Computed values

| crystal | system | functional | remark | result |
|---|---|---|---|---|
| bare GaN(10-10) surface | Cl atom (bonded to Ga of the surface) of reacted AlCl3 (split into AlCl2 (on Ga and N) and Cl (on Ga)), coverage 1.01 per nm² | PBEsol ΔSCF on r2SCAN+rVV10 geometries | its lab check passed, but had no case like this; other products may be lower | Cl 2p3/2 binding energy (referenced to the vacuum level of the adsorbate-free surface, calibrated to one measured line) 203.13 eV |
| lone Co adatom at a step of Pd(100) whose edge runs along a close-packed row | - | PBEsol | the same calculation in r2SCAN+rVV10 missed its lab check on barriers | E_a for hopping on the upper terrace 1.073 eV; hop barrier for an adatom attached at the step's foot, moving along the step 0.738 eV; step-down diffusion barrier via the hopping mechanism, relative to the upper-edge site 1.262 eV; step-edge (Ehrlich–Schwoebel) barrier for interlayer hopping, descent saddle minus terrace saddle 0.270 eV; descent saddle-point energy for the exchange mechanism, relative to the upper-edge adsorption site 0.393 eV; ES barrier for descent by exchange, E_saddle(step) − E_saddle(terrace) -0.598 eV |
| Al-for-Ti substitution at the Σ = 5 (210)[001] symmetric tilt GB in rock-salt-structured TiN | one solute atom per 0.80 nm² | PBEsol | not checked against measurements | Rice-Wang change in work of separation per solute atom, solute at its most stable site on either fracture surface (negative if embrittling) 0.01 eV |
| gas-phase ion-pair dissociation e⁻ + WCl3Br2 → WCl3Br⁺ + Br⁻ + e⁻ | - | CCSD(T)//ωB97X-D3(BJ) | not checked against measurements; some of this molecule's thresholds have a large triples correction | thermochemical threshold E_th(0 K) 6.86 eV |
| SiO2 on the polar faces of Al0.25Ga0.75N | Al atom (bonded to 4 N at 1.89 to 1.92 Å; 5.6 Å from the defect's centre; 3.9 Å into the Al0.25Ga0.75N from the interface at the N face (000-1) of Al0.25Ga0.75N) at interstitial H (charge +1; 5.1 Å into the Al0.25Ga0.75N from the interface at the N face (000-1) of Al0.25Ga0.75N) in a stack | PBEsol ΔSCF on HSE06 geometries | atoms' shifts narrowly missed their lab check; one small model of the interface; the frozen core made Al's shifts 12% off in test molecules; not converged with the cell's size | Al 2p binding energy minus its average over interior sites of the Al0.25Ga0.75N without the defect 0.14 eV; initial-state part of ΔE_B(Al 2p) w.r.t. the mean E_B of interior sites in Al0.25Ga0.75N with the defect absent 0.12 eV |
| amorphous multicomponent oxide with In, Ga and Zn cations in a mole ratio of 10:1:1 | O atom (bonded to 4 In; 3.81 Å from the defect) at two interstitial H from a split H2 (charge 0; as one H on metal and a hydroxyl; the metals nearest to either H are In at 1.9 Å, In at 2.0 Å, In at 2.5 Å, In at 2.6 Å and In at 2.7 Å) | r2SCAN | not checked against measurements; a learned potential made the glass; with the core hole its sign may differ | O 1s binding energy shift without final-state effects, relative to the O average in the defect-free film 0.17 eV; initial-state ΔBE(O 1s) vs. the same atom without the defect 0.23 eV |
| Hf atom occupying an Ti site in amorphous Ti38B25N37 | mean over sites | RPBE on r2SCAN geometries | not checked against measurements; a learned potential made the glass | ΔE_sub, reference: bulk Hf, bulk Ti 0.33 eV |
| 2H-WS2 (P63/mmc) with F on 2.08% of the S sites (7.7×10²⁰ cm⁻³) | bulk layered crystal, periodic array of neutral dopants, at the undoped r2SCAN+rVV10 lattice, site symmetry m, no spin-orbit coupling | TASK on r2SCAN+rVV10 geometries | not checked against measurements; another form is close in energy, and other methods may prefer it | VBM energy of the doped crystal relative to the pristine VBM, after alignment at the host cores -0.013 eV; spectral weight retained by the valence band edge 97 %; F-projected weight of the valence-band edge 0.3 %; valence band edge spin splitting (minority minus majority) 0.022 eV; E_C(doped) − E_C(undoped) with the host cores aligned 0.001 eV; conduction-band-edge spectral weight after doping 85 % |
| freestanding ZrO2 membrane with (111) faces and 6 cation layers, derived from the monoclinic P21/c polymorph | bare, doped with 1 Ti for Zr per 49 Å² cell, dopants in the middle layers | LDA on r2SCAN+rVV10 geometries | not checked against measurements | dissolution energy of rutile TiO2 with displaced host cations forming monoclinic ZrO2 0.327 eV per Ti; absolute change in vacuum-level offset upon doping 0.19 eV |
| amorphous multicomponent oxide with In, Ga and Zn cations in a mole ratio of 1:4:1 | O atom (bonded to 3 Ga and 1 Zn; 2.94 Å from the defect) at an O vacancy holding one H (charge +1; as H on metal; the missing O was bonded to 1 In and 3 Ga; nearest metals Ga at 1.9 Å, Ga at 2.1 Å, Ga at 2.5 Å, In at 2.5 Å and Ga at 3.2 Å) | r2SCAN | such values missed their lab check; a learned potential made the glass | ¹⁷O QCC (C_Q) 3.17 MHz; asymmetry η_Q of the quadrupole coupling tensor 0.39 |
| pristine Ir(111) | ordered monolayer of the thiol C2H6S (R-SH → RS* + ½ H2, R = ethyl), 4.49 molecules per nm², 2 per cell | BEEF-vdW on rev-vdW-DF2 geometries | not checked against measurements | substrate workfunction (WF) before SAM deposition 5.72 eV |
| a-Si3N4 slab carrying 4.3 F and 4.3 NH per nm² of surface | etch step (*N)SiF3 + ClF3(g) → *N(ClF2) + SiF4(g) (ClF3 breaking the last Si-N back bond; once the site has reacted with 2 HF), at the Si that starts bonded to F at 1.57, F at 1.58, F at 1.58 and N at 1.67 Å, whose 1.67 Å bond breaks, 1.16 nm² cell | rev-vdW-DF2//r2SCAN+rVV10 | not checked against measurements; its edge-sharing tetrahedra may be unusually reactive; one patch of a glass that a learned potential made; one site of one small amorphous model; the surface is metastable, as it has a lower form | ΔE (separated reactants → separated products) -2.04 eV |
| AlN(0001) with 75% F coverage relative to the top-layer Al sites | surface Al atom (bonded to 3 N and F; 1.8 Å below the adsorbate-free surface's top heavy atom; one of 3 alike) beside reacted SiMe3Cl (split into C3H9Si (on F) and Cl (on Al)), coverage 1.00 per nm² | PBEsol ΔSCF on r2SCAN+rVV10 geometries | its lab check passed, but had no case like this; the slab has an unscreened polarization field; the slab's own field lowers the top's lines by roughly 0.55 eV against the substrate's; its calibration, in a metal, may not carry over; other products may be lower | Al 2p3/2 binding energy (referenced to the vacuum level of the adsorbate-free surface, calibrated to one measured line) 80.75 eV |
| OH-terminated a-InGaZnO4 with 6.9 HCl/nm² adsorbed (rearranged structure) | 1.16 nm² cell | r2SCAN+rVV10 | a rebuilt layer, which a real surface needn't reach; one patch of a glass that a learned potential made | number of broken back bonds per cell 11 |
| amorphous multicomponent oxide with In, Ga and Zn cations in a mole ratio of 2:3:1 | O atom (bonded to 1 In and 2 Ga at 1.84 to 2.29 Å), defect-free, quenched sample 7 | r2SCAN | such values missed their lab check; a learned potential made the glass | ¹⁷O QCC (C_Q) 5.59 MHz; asymmetry η_Q of the quadrupole coupling tensor 0.51 |
| Si0.5Ge0.5(100) with Si–OH and Ge–H on every dimer, alternating between the two sides of the row | etch step (*GeH)(*Si)2Si(OH) + HF(g) → (*GeH)(*Si)2SiF + H2O(g) (HF replacing OH), at the Si that starts bonded to O at 1.66, Si at 2.35, Si at 2.36 and Ge at 2.47 Å, whose 1.66 Å bond breaks, 1.22 nm² cell | HSE06-D3(BJ)//r2SCAN+rVV10 | its k-points omit Γ, so the gap may be too wide; one random arrangement of the alloy | lowest unoccupied eigenvalue of the reacted slab, referenced to the vacuum level, with no gas-phase products present -3.29 eV |
| gaseous MoO(acac) | name: (acetylacetonato)oxomolybdenum | G0W0@ωB97X-D3(BJ)//ωB97X-D3(BJ) | not checked against measurements; a ground state's spin is unsure | vertical ionization energy from occupied level 1 (counted from the HOMO, degenerate levels as one) 6.3 eV; vertical ionization energy from occupied level 2 (counted from the HOMO, degenerate levels as one) 6.7 eV; vertical ionization energy from occupied level 3 (counted from the HOMO, degenerate levels as one) 7.4 eV; vertical ionization energy from occupied level 4 (counted from the HOMO, degenerate levels as one) 9.4 eV; vertical ionization energy from occupied level 5 (counted from the HOMO, degenerate levels as one) 10.7 eV; vertical ionization energy from occupied level 6 (counted from the HOMO, degenerate levels as one) 11.0 eV |
| amorphous ZrSiO4 | reaction Si-O + H2 → Si-H + H-O of one molecule with one Si-O bond, at one 1.61 Å bond picked for a low transition state, with the attacked Si bonded to 4 O, and the leaving O to 1 Si and 1 Zr at an angle of 126° to the bond | rev-vdW-DF2 on r2SCAN+rVV10 geometries | not checked against measurements; a learned potential made the glass; the search is unsure in glasses with a metal | energy of the pre-reaction complex relative to the gas-phase molecule and the bare glass 0.01 eV |
| 4H-silicon carbide | Be_Si-O_i, 4H polytype, charge -1, spin 1/2, on the quasi-cubic site of Si, about Cs symmetry, nucleus: Si with 1 O at 1.67 Å and 3 C at 1.83 to 1.87 Å, 2.49 Å from the atom with the most spin | HSE06 | the isotropic part lacks core polarization | smallest-magnitude principal value of the ²⁹Si hyperfine tensor -45.2 MHz; ²⁹Si principal hyperfine coupling constant (intermediate in magnitude) -45.8 MHz; ²⁹Si principal hyperfine coupling constant of largest magnitude -52.2 MHz |
| the reaction Ru(dmpd)2* → Ru(CH3C(CH2)CHC(CH2)CH2)(dmpd)* + H* on Ru(10-15) precovered with 1.2 dmpd per nm² | 1.69 nm² cell, dmpd: 2,4-dimethylpentadienyl | rev-vdW-DF2 | this method missed its lab check on clean surfaces' barriers; it binds differently on the clean surface | transition-state energy relative to that on the clean surface, both referenced to the gas phase 1.10 eV |
| H-passivated Si(100)-(2×1), each dimer atom bonded to one H | reaction Si-H* + Mn(EtCp)2 → Si-Mn(EtCp)* + EtCpH (ligand exchange on a hydrogen-ended surface), 1.18 nm² cell | HSE06-D3(BJ)//r2SCAN+rVV10 with a ωB97M-V cluster correction | not checked against measurements; a higher saddle may lie on the way; a spin crossing wasn't calculated; its electronic state is in doubt; the path was followed in a higher electronic state; the saddle covers only a later part of the step | E_a from the adsorbed state 1.85 eV; overall reaction barrier, maximum energy rise from any state to a subsequent state, including product desorption 1.85 eV |
| C-type yttrium oxide | Si_Y defect, charge +2, spin 1/2, on the Y site with 6 O at a mean 2.28 Å, about C1 symmetry, nucleus: Si with 4 O at 1.68 to 1.69 Å, part of the defect, 2.97 Å from the atom with the most spin | DD-PBE0 on HSE06 geometries | the isotropic part lacks core polarization | ²⁹Si Fermi contact term 2.25 MHz; axial component b of the ²⁹Si hyperfine tensor (A∥ = a + 2b) -0.50 MHz |
| amorphous multicomponent oxide with In, Ga and Zn cations in a mole ratio of 1:3:2 | 12 O atoms (those within 4 Å of the defect) at an O vacancy holding one H (charge +1; as H on metal; the missing O was bonded to 2 In, 1 Ga and 1 Zn; nearest metals In at 2.0 Å, Zn at 2.1 Å, In at 2.4 Å, Ga at 3.0 Å and Ga at 3.3 Å) | r2SCAN | not checked against measurements; a learned potential made the glass; without the cell's charged background, about 0.2 eV higher per unit of positive charge | mean initial-state chemical shift in O 1s binding energy with respect to the same sites in the defect-free host 0.24 eV |
| Si (Fd-3m) with Be on 1.56% of the Si sites (7.7×10²⁰ cm⁻³) | periodic array of neutral dopants, at the undoped r2SCAN lattice, no spin-orbit coupling | HSE06 on r2SCAN geometries | this method missed its lab check | calculated doping-induced change in the separation of the host-like conduction and valence band edges -0.166 eV |